Simulation summary

| compound | space group | theory | formation energy [eV/atom] |
|---|---|---|---|
| Pd₃CoSi₈ | Cmmm, No. 65 | GGA-PBE | -0.27 |